Calculated properties

TlGdMnS$_3$ (thallium gadolinium manganese sulfide) (space group Cmcm, No. 63)
functional: r²SCAN+rVV10
number of electrons in occupied 6s states per Tl atom: 1.9
normalized first moment of the occupied Tl 6s projected density of states about the VBM: -4.29 eV
number of electrons in occupied 6p states per Tl atom: 0.9
number of electrons in occupied 5d states per Gd atom: 1.9
number of electrons in occupied 4f states per Gd atom: 7.1
normalized first moment of the occupied Gd 4f projected density of states about the VBM: -4.45 eV

Cu8In3Sn (space group R3m)
functional: r²SCAN
number of electrons in occupied 3d states per Cu atom: 9.8
copper 3d band centre (filled states only, Fermi level at zero): -3.20 eV
number of electrons in occupied 5s states per In atom: 1.2
indium 5s band centre (filled states only, Fermi level at zero): -6.04 eV
number of electrons in occupied 5p states per In atom: 2.4
indium 5p band centre (filled states only, Fermi level at zero): -4.26 eV

La$_{10}$Os$_2$I$_{15}$ (lanthanum osmium iodide) (space group P$\bar{1}$, No. 2)
functional: r²SCAN+rVV10
number of electrons in occupied 5d states per La atom: 2.0
normalized first moment of the occupied La 5d projected density of states about the VBM: -2.98 eV
number of electrons in occupied 4f states per La atom: 0.2
normalized first moment of the occupied La 4f projected density of states about the VBM: -2.51 eV
number of electrons in occupied 5d states per Os atom: 6.9
normalized first moment of the occupied Os 5d projected density of states about the VBM: -2.25 eV

intermetallic Ba$_3$Zn$_4$Ga$_4$ (space group Immm, No. 71)
functional: r²SCAN
number of electrons in occupied 5p states per Ba atom: 6.0
barium 5p band centre (filled states only, Fermi level at zero): -13.52 eV
number of electrons in occupied 3d states per Zn atom: 10
zinc 3d band centre (filled states only, Fermi level at zero): -7.27 eV
number of electrons in occupied 4s states per Ga atom: 1.6
gallium 4s band centre (filled states only, Fermi level at zero): -5.92 eV

BaSn$_2$Sb$_2$ (barium tin antimonide) (space group R$\bar{3}$m, No. 166)
functional: r²SCAN+rVV10
number of electrons in occupied 5s states per Sb atom: 1.7
antimony 5s band centre (filled states only, Fermi level at zero): -9.84 eV
number of electrons in occupied 5p states per Sb atom: 3.9
antimony 5p band centre (filled states only, Fermi level at zero): -3.06 eV

YNbSi (space group I4/mmm)
functional: r²SCAN
number of electrons in occupied 4d states per Y atom: 2.1
yttrium 4d band centre (filled states only, Fermi level at zero): -1.76 eV
number of electrons in occupied 4d states per Nb atom: 4.3
niobium 4d band centre (filled states only, Fermi level at zero): -1.91 eV
number of electrons in occupied 3p states per Si atom: 3.0
silicon 3p band centre (filled states only, Fermi level at zero): -2.47 eV

CaYFe$_2$O$_6$ (calcium yttrium iron oxide) (space group Pmn2$_1$, No. 31)
functional: r²SCAN+U
number of electrons in occupied 4d states per Y atom: 1.2
normalized first moment of the occupied Y 4d projected density of states about the VBM: -3.26 eV
number of electrons in occupied 3d states per Fe atom: 5.6
normalized first moment of the occupied Fe 3d projected density of states about the VBM: -5.78 eV
number of electrons in occupied 2p states per O atom: 5.1
normalized first moment of the occupied O 2p projected density of states about the VBM: -2.73 eV

K$_2$PI$_5$ (space group I4mm, No. 107)
functional: r²SCAN+rVV10
number of electrons in occupied 3p states per K atom: 6.0
normalized first moment of the occupied K 3p projected density of states about the VBM: -13.40 eV
number of electrons in occupied 3p states per P atom: 2.8
number of electrons in occupied 5p states per I atom: 5.3
normalized first moment of the occupied I 5p projected density of states about the VBM: -1.59 eV